Computed values

## dissociation of adsorbed Cu(CF3C(O)CC(CF3)O) into adsorbed Cu and adsorbed CF3C(O)CC(CF3)O on Al/Cu-terminated θ-CuAl2(101)
rev-vdW-DF2 results
remark: an earlier saddle may be higher
Cu-C separation at the saddle point for the dissociating bond: 2.82 Å
magnitude of the imaginary vibrational wavenumber at the saddle point, slab kept rigid: 23 cm-1
Q_ads^TS (Bader, net): -2.57 e
zero-point energy correction to the forward activation energy: 0.01 eV